First-principles data

Task: estimate the HSE result for the (100) surface of Ta10W (C2/m) (5.8 Å film).
Answer: density of electronic states g(E) within roughly 0.2 eV on either side of the Fermi level 0.665 states/eV per atom

Task: estimate the AM05 result for a (110)-oriented surface of intermetallic Ti2TaZn (P4/mmm, tetragonal) (slab thickness = 4.5 Å).
Answer: density of electronic states g(E) within roughly 0.2 eV on either side of the Fermi level 1.314 states/eV per atom